ordered BaTe₀.₂₅Se₀.₇₅ (space group Pm3̄m, No. 221) was studied in PBE, where its harmonic mean of the directional hole effective masses equals 0.449 m_0, its VRH shear modulus G equals 19.83 GPa, its aggregate Young's modulus Y (VRH) equals 49.75 GPa, its single-crystal elastic constant C11 equals 76.26 GPa and its single-crystal elastic constant C12 equals 12.47 GPa.
Rb2AgInF6 (space group Fm-3m) was studied in rSCAN (remark: doubtful), where its harmonic mean of the directional hole effective masses equals 2.136 m_0.